Formula; System; Method; Remark; Adiabatic ionization energy [eV]
gaseous MoCl4(NCO); name: tetrachloro(isocyanato)molybdenum; ωB97M-V//ωB97X-D3(BJ); not checked against measurements; 9.19